First-principles data

- orthorhombic Ta2Ce2C3 (Cmmm, orthorhombic): r2SCAN magnetic moment 0.00 Bohr magnetons per atom
- CuTi3C2 MAX phase, no spin: r2SCAN atomic volume 12.0 Å³ per atom
- CdBe3Se4 (P21), (201) surface: r2SCAN E_surf 0.43 J m-2
- monoclinic Sb4Se3S3 (P21/m, monoclinic), H_i defect: the study of a defect (r²SCAN+rVV10, against HSE06's band edges) E_f(defect) at EF = (EV + EC)/2 for the most favorable chemical potentials 0.79 eV
- tetragonal CdAs2 (I4122, tetragonal): r2SCAN D_calc 5.71 g cm⁻³, energy above the convex hull of competing phases -31 meV atom⁻¹, cohesive energy per atom 2.42 eV/atom; vs measured: density = 5.8 g/cm³ (directly measured)
- hexagonal Be4Se3S (P63mc, hexagonal): HSE06 E_form -0.99 eV/atom
- orthorhombic VCrMgO4(110) surface (Imma, orthorhombic): r2SCAN adsorption energy of H2O at a cation site -0.79 eV, adsorption energy of CO at a cation site -0.31 eV, CO adsorption energy minus H2O adsorption energy on a metal/metalloid cation 0.48 eV
- tetragonal Pb2W2V3 (I4/mmm, tetragonal): r2SCAN D_calc 11.72 g cm⁻³, cohesive energy per atom 4.96 eV/atom, density of states at the Fermi level 0.731 per eV per atom
- orthorhombic SnTiO4 (Pmma, orthorhombic): r²SCAN+U D_calc 5.07 g cm⁻³, energy above the convex hull of competing phases 67 meV atom⁻¹
- orthorhombic AlMnZr (Cmcm, orthorhombic): r2SCAN calculated band-gap energy 0.00 eV
- tetragonal Rh5Ru4 (I4/mmm, tetragonal): r2SCAN Wulff shape elongation 1.03, equilibrium morphology flatness 1, area fraction of the dominant facet family in the Wulff shape 57 %, weighted surface energy of the Wulff shape 2.65 J m-2, E_f of a 5 nm nanoparticle 0.304 eV/atom, sphericity of the equilibrium crystal shape 0.94
- orthorhombic Rb2GeBr4(103) surface (Pnma, orthorhombic): r2SCAN E_surf 0.13 J m-2